## Si(100)-(2×1), with one Cl on each dimer atom, etch step (*Ge)SiCl3 + Cl(g) → *Ge• + SiCl4(g) (Cl• breaking the last Si-Ge back bond, from the Si side; once the site has reacted with 2 Cl2; Ge in place of three of the site's Si neighbours), 1.18 nm² cell
transition-state theory on HSE06-D3(BJ)//r2SCAN+rVV10 with a ωB97M-V cluster correction results
remark: r2SCAN+rVV10 missed its lab check on barriers; a lower path may exist; includes the strain of a crowded layer; semilocal DFT tends to lower or remove radicals' barriers; without the halogen atom's spin-orbit coupling
log10 of the gas-surface reaction rate per open site in s⁻¹ at 1 Torr and 25 °C, gas phase as the initial state: -5.9
log10 of the gas-surface reaction rate per open site in s⁻¹ at 1 Torr and 250 °C, gas phase as the initial state: -1.3
log10 of the gas-surface reaction rate per open site in s⁻¹ at 1 Torr and 600 °C, gas phase as the initial state: 1.2

## amorphous SiO2 with 4.1 Si-CH3 per nm², etch step (*O)3Si(CH3) + H2O(g) → (*O)2Si(CH3)(OH) + *OH (H2O breaking the Si-O back bond), at the Si that starts bonded to O at 1.61, O at 1.64, O at 1.66 and C at 1.84 Å, whose 1.66 Å bond breaks, 1.45 nm² cell
transition-state theory on HSE06-D3(BJ)//r2SCAN+rVV10 with a ωB97M-V cluster correction results
remark: r2SCAN+rVV10 missed its lab check on barriers; may include the release of crowding strain; one patch of a glass that a learned potential made; one site of one small amorphous model
log10 of the elementary-step rate per free surface site in s⁻¹ from the gas at p = 1 Torr and T = 25 °C: -18.9
log10 of the elementary-step rate per free surface site in s⁻¹ from the gas at p = 1 Torr and T = 250 °C: -9.7
log10 of the elementary-step rate per free surface site in s⁻¹ from the gas at p = 1 Torr and T = 600 °C: -4.7
log base 10 of the per-second reaction rate constant of the adsorbed species at 25 °C: -15.3
log base 10 of the per-second reaction rate constant of the adsorbed species at 250 °C: -3.8
log base 10 of the per-second reaction rate constant of the adsorbed species at 600 °C: 2.3

## Cl-passivated Ge(110), reaction H2(g) + Cl* → H* + HCl(g) (exchange with a surface group; the two bonds swap partners) at a surface Ge atom, 1.36 nm² surface cell
transition-state theory on rev-vdW-DF2//r2SCAN+rVV10 results
remark: not checked against measurements; a higher saddle may lie on the way; includes the strain of a crowded layer
common logarithm of the barrier-crossing frequency per free site, in s⁻¹, from the gas at 1 Torr and 300 °C: -9.0
common logarithm of the barrier-crossing frequency per free site, in s⁻¹, from the gas at 1 Torr and 400 °C: -7.0
common logarithm of the barrier-crossing frequency per free site, in s⁻¹, from the gas at 1 Torr and 500 °C: -5.6

## Si0.5Ge0.5(100) 2×1 with a single Cl bonded to each dimer atom, etch step (*Ge)2GeCl2 + HCl(g) → (*Ge)GeCl3 + *GeH (HCl breaking the Ge-Ge back bond; once the site has reacted with 1 Cl2), at a site where one Ge atom starts bonded to Cl at 2.14, Cl at 2.25, Ge at 2.43, Ge at 2.53 Å, 1.22 nm² cell
transition-state theory on r2SCAN+rVV10 results
remark: this method missed its lab check on barriers; includes the strain of a crowded layer; one random arrangement of the alloy
log10 of the gas-surface reaction rate per open site in s⁻¹ at 1 Torr and 25 °C, gas phase as the initial state: -13.1
log10 of the gas-surface reaction rate per open site in s⁻¹ at 1 Torr and 250 °C, gas phase as the initial state: -6.0
log10 of the gas-surface reaction rate per open site in s⁻¹ at 1 Torr and 600 °C, gas phase as the initial state: -2.1
log10 of the kinetic constant in s⁻¹ for the adsorbed molecule passing over the barrier at 25 °C: -8.3
log10 of the kinetic constant in s⁻¹ for the adsorbed molecule passing over the barrier at 250 °C: 0.5
log10 of the kinetic constant in s⁻¹ for the adsorbed molecule passing over the barrier at 600 °C: 5.2

## β-Si3N4(0001), surface coverage 6.0 NH2 nm⁻² and 6.0 NH nm⁻², reaction N-SiH2Cl* + H → N-SiHCl* + H2 (hydrogen abstraction by a radical; following N-H* + SiH2Cl2 → N-SiH2Cl* + HCl; the grafted Si is bonded to one NH of the surface), 1.50 nm² surface cell
transition-state theory on HSE06-D3(BJ)//r2SCAN+rVV10 results
remark: not checked against measurements
common logarithm of the barrier-crossing frequency per free site, in s⁻¹, from the gas at 1 Torr and 100 °C: 5.4
common logarithm of the barrier-crossing frequency per free site, in s⁻¹, from the gas at 1 Torr and 200 °C: 5.5
common logarithm of the barrier-crossing frequency per free site, in s⁻¹, from the gas at 1 Torr and 300 °C: 5.5
common logarithm of the barrier-crossing frequency per free site, in s⁻¹, from the gas at 1 Torr and 400 °C: 5.6